Calculated properties

With HSE03, we obtain for WAlO$_{4}$ (space group No. 65) a computed band gap of 0.0 eV.
Calculations on Ni$_{2}$Zn$_{2}$Ge (space group No. 164) with LAK yield a computed band gap of 0.0 eV.
Calculations on RhZnSn (space group No. 216) (on the lattice of AgZnSn) with SCAN+rVV10 yield a computed band gap of 0.0 eV.
Calculations on Li$_{2}$SiS$_{3}$ (space group No. 36) with DSH yield a computed band gap of 5.1 eV.
Calculations on Cs$_{2}$KOBr (space group No. 123) with r²SCAN+D4 yield a computed band gap of 0.8 eV.
Calculations on InGaB$_{2}$N$_{4}$ (space group No. 121) with DFT-HSE06 yield a computed band gap of 3.3 eV.
With DFT-HSE06, we obtain for Pb$_{4}$S$_{2}$SeTe (space group No. 99) (+3% uniaxial strain along [100]) a computed band gap of 0.4 eV.
Calculations on K$_{4}$Pb$_{2}$S$_{2}$TeSe (space group No. 6) with r²SCANh+SOC yield a computed band gap of 1.6 eV.
With DFT-HSE06, we obtain for Rh$_{7}$Al (space group No. 225) a computed band gap of 0.0 eV.
With HISS+SOC, we obtain for In$_{3}$Zn (space group No. 221) a computed band gap of 0.0 eV.
Calculations on AgInTe2 (space group I-42m) with DD-r²SCANH yield a computed band gap of 2.0 eV. When AgInTe2 (chalcopyrite, I-42d) is measured, the band gap is 0.96 eV.
With PBEsol+DMFT, we obtain for ordered Mn$_{2}$Ga$_{0.5}$Al$_{0.5}$ (space group No. 65) (-3.6% biaxial strain in the (001) plane) a computed band gap of 0.0 eV.
Calculations on Sc$_{2}$C$_{3}$N$_{6}$ (space group No. 167) with DFT (LDA) yield a computed band gap of 3.2 eV.
With DFT-HSE06, we obtain for Cd$_{4}$ZnSeTe$_{4}$ (space group No. 119) (-1.5% biaxial strain in the (001) plane) a computed band gap of 1.4 eV.
With MS1, we obtain for Na$_{2}$H$_{2}$I$_{3}$Br (space group No. 42) a computed band gap of 3.7 eV.
Calculations on Ba$_{3}$Cu$_{2}$O$_{5}$ (space group No. 71) with r²SCAN+rVV10 yield a computed band gap of 0.0 eV.